Zr2N2ClBr, freestanding sheet by PET-MAD-S 1.6 (machine-learned potential) (remark: without LO-TO splitting) -> highest optical phonon frequency at Γ 672 cm^-1
Co4HfZrSi4 (Cmmm, no. 65) by GGA-PBEsol -> formation enthalpy -0.9 eV/atom
TiMo (R-3m, no. 166) by LAK (remark: doubtful: it includes the strain energy of another functional's geometry) -> ΔE relative to C2/m 126.6 meV atom⁻¹
ZnSiSe3 (Cm), at 1.5 GPa by r²SCAN+rVV10 -> calculated E_g 0.6 eV